| crystal | space group | case | method | remark | result | measured |
|---|---|---|---|---|---|---|
| RaCd2As2 | P-3m1 | - | r2SCAN | - | formation energy -0.74 eV/atom | - |
| AuCsSeTe2 | C2/c, no. 15 | - | PBEsol | - | atomic volume 34.5 Å^3/atom | - |
| BaHgAsH | P4/nmm | -1.5% biaxial strain in the (001) plane | PBEsol | - | atomic volume 21.6 Å^3/atom | - |
| CaCdSr | P4/nmm, no. 129 | - | LDA | - | calculated band gap 0.00 eV | - |
| AlGa3N3P | P3m1, no. 156 | - | SG4 | - | formation energy -0.39 eV/atom | - |
| AgBaNaSe4Sn | I-4, no. 82 | - | PBEsol | - | atomic volume 28.1 Å^3/atom | - |
| Cu2MgSc | P4/mmm, no. 123 | - | PBEsol | - | Debye temperature derived from elastic moduli 367.6 K | - |
| Cd2HgSe4Zn | P3m1, no. 156 | - | rMS-RPBEl | - | atomic volume 28.2 Å^3/atom | - |
| AgPd2Sn2 | P-3m1, no. 164 | - | PBEsol | - | electrical resistivity at 300 K 11.2 micro-ohm cm | - |
| BaPtZn2 | R-3m, no. 166 | - | r2SCAN | - | formation energy -0.59 eV/atom | - |
| F5K2Mo | P4/mmm, no. 123 | - | PBEsol+DMFT | not the ground state | largest persistent d-electron local moment in the paramagnet 2.849 μ_B; max. instantaneous d moment 2.934 μ_B | - |
| Al3AsPSb | P3m1, no. 156 | +0.8% biaxial strain in the (11-20) plane | r2SCAN | - | calculated band gap 0.73 eV | - |
| Ga2Mn | P6/mmm, no. 191 | - | HISS | - | atomic volume 17.2 Å^3/atom | - |
| Ge2HfTaV2 | P4mm, no. 99 | - | LDA | - | atomic volume 15.1 Å^3/atom | - |
| HgLaMg2P3 | P6_3/mmc, no. 194 | +2.4% uniaxial strain along [11-20] | PBEsol | doubtful: differences from other cells or methods may come from unequal k-meshes, smearings or other settings; without LO-TO splitting | highest-frequency Γ mode without LO–TO splitting 392 cm-1 | - |
| AgCsO2 | C2/c, no. 15 | - | r2SCANh | - | calculated band gap 2.43 eV | - |
| AlCV2 MAX phase | - | -1% biaxial strain in the (11-20) plane | PBEsol | - | electronic density of states near the Fermi level (within about 0.2 eV) 0.539 states/eV per atom; strain energy 3.067 meV/atom; avg. in-plane stress (+ = tension) -4.267 GPa | - |
| S8SnV2W | Pmm2, no. 25 | - | PBEsol+SOC | - | magnetization M 0.09 μB per atom | - |
| B2MoTi2 | P4/mbm, no. 127 | - | rev-vdW-DF2 | - | atomic volume 11.4 Å^3/atom | - |
| NiAs-type PdTe | - | - | HSE06 | without LO-TO splitting | highest-frequency Γ mode without LO–TO splitting 180 cm-1 | - |
| alpha-SSn | Pnma, no. 62 | -2.4% biaxial strain in the (010) plane | B1WC | - | calculated band gap 1.52 eV | unstrained SSn (orthorhombic, Pnma): band gap 1.1 eV (approximate) |
| LaInO3 | P63/mmc | +2.4% biaxial strain in the (0001) plane, other dimensions held | HSE06 | - | mean nearest-neighbour distance 2.196 Å; smallest first-neighbour distance of indium 2.083 Å; largest In–ligand distance in the first coordination shell 2.260 Å | - |
| Mg2Pb3S4Se | R3m, no. 160 | - | PET-OMAD-S (machine-learned potential) | without LO-TO splitting | highest-frequency Γ mode without LO–TO splitting 331 cm-1 | - |
| AgCu5 | P4/mmm, no. 123 | +0.75% uniaxial strain along [110] | r2SCAN | - | calculated band gap 0.00 eV | - |